Calculated properties

Compound	System	Functional	Remark	E_ads (negative for stable adsorption) [eV]
SiH4 adsorbed on amorphous SiO2 with 4.1 Si-CH3 per nm²	coverage 0.69 per nm², intact	r2SCAN+rVV10	not checked against measurements; one small patch, and a learned potential made the glass	-0.28